DFT results

Task: estimate the WC result for a sheet of In2GaSe3 (-0.5% uniaxial strain along a shortest lattice vector).
Answer: ionization potential 5.7 eV

Task: estimate the PW91 result for a sheet of GeBi2Te4.
Answer: ionization potential 5.2 eV

Q: What does HSE06@PBE give for a free-standing 2D crystal of Zn2PBr (remark: doubtful)?
A: The ionization potential is 4.9 eV.

Task: estimate the DFT-PBE result for a sheet of Al4N3Cl3 (remark: doubtful).
Answer: ionization potential 6.5 eV

Task: estimate the WC result for a sheet of Zr4SSe7.
Answer: ionization potential 5.7 eV

Q: What does DFT-PBEsol give for a free-standing 2D crystal of HgCaCl4?
A: The ionization potential is 7.6 eV.

Q: What does DFT-r2SCAN give for a free-standing 2D crystal of Ge2PtS3Se3 (remark: doubtful)?
A: The ionization potential is 5.8 eV.

Task: estimate the DFT-PBE result for a free-standing 2D crystal of SnSb2Te4.
Answer: ionization potential 4.9 eV

Task: estimate the DFT-r2SCAN result for a free-standing 2D crystal of CdBrI (under an in-plane biaxial strain of +0.8%) (remark: doubtful).
Answer: ionization potential 6.9 eV

Task: estimate the DFT-PBE result for a free-standing 2D crystal of BiSnSbS4 (remark: doubtful).
Answer: ionization potential 5.9 eV

Q: What does DFT-HSE06 give for a free-standing 2D crystal of GeSnSe4 (remark: doubtful: the step to a band edge, which was taken from another method's bands, may not hold here)?
A: The ionization potential is 6.2 eV.

Q: What does PBE0@PBE give for a free-standing 2D crystal of SnGeHf2O6 (remark: doubtful)?
A: The ionization potential is 7.0 eV.

Task: estimate the DFT-PBE result for a free-standing 2D crystal of Sc2Bi2Se3TeS2 (remark: doubtful).
Answer: ionization potential 5.9 eV

Q: What does DFT-r2SCAN give for a free-standing 2D crystal of SnSiF8?
A: The ionization potential is 11.2 eV.

Q: What does LAK give for a free-standing 2D crystal of BiSb3S3Te3 (remark: doubtful)?
A: The ionization potential is 5.0 eV.

Q: What does PW91 give for a sheet of In4Se3S (+1.6% biaxial strain in its plane) (remark: doubtful)?
A: The ionization potential is 6.0 eV.

Q: What does HSE06@PBE give for a free-standing 2D crystal of W2SSe3 (remark: doubtful)?
A: The ionization potential is 5.2 eV.

Q: What does HSE06@PBE give for a free-standing 2D crystal of MoSeTe (under an in-plane biaxial strain of +1%) (remark: doubtful)?
A: The ionization potential is 5.6 eV.

Q: What does DFT-PBEsol give for a free-standing 2D crystal of HgGeCl6?
A: The ionization potential is 7.4 eV.

Q: What does DFT-PBE give for a free-standing 2D crystal of ZrHf2S6?
A: The ionization potential is 6.3 eV.

Q: What does SCAN give for a free-standing 2D crystal of GaAlTl2Se2Te2 (remark: doubtful)?
A: The ionization potential is 5.8 eV.

Q: What does DFT-HSE06 give for a free-standing 2D crystal of AsSbSeTe2 (under an in-plane biaxial strain of +3%)?
A: The ionization potential is 5.5 eV.

Task: estimate the DFT-PBEsol result for a free-standing 2D crystal of TiHf3SSe7 (under an in-plane biaxial strain of +2%).
Answer: ionization potential 5.6 eV

Task: estimate the PBE0@PBE result for a free-standing 2D crystal of Bi5SbSeTe8 (uniaxially strained by +1.5% along a shortest lattice vector, transverse dimensions unchanged).
Answer: ionization potential 5.8 eV

Task: estimate the DFT-PBE result for a free-standing 2D crystal of BaSb2Te4.
Answer: ionization potential 5.4 eV

Q: What does PBE+U give for a free-standing 2D crystal of chromium(III) oxide chloride?
A: The ionization potential is 6.7 eV.

Task: estimate the DFT-r2SCAN result for a free-standing 2D crystal of dibismuth tritelluride.
Answer: ionization potential 5.6 eV

Task: estimate the LAK result for a sheet of Ge2SSe (remark: doubtful).
Answer: ionization potential 4.2 eV

Q: What does DFT-PBE give for a sheet of WMoS4 (+1% biaxial strain in its plane)?
A: The ionization potential is 5.8 eV.

Q: What does DFT-HSE06 give for a free-standing 2D crystal of Mo2SeTe3 (remark: doubtful)?
A: The ionization potential is 5.2 eV.

Task: estimate the SCAN result for a free-standing 2D crystal of boron nitride.
Answer: ionization potential 6.0 eV

Q: What does DFT-HSE06 give for a sheet of Si3C5 (remark: doubtful)?
A: The ionization potential is 5.5 eV.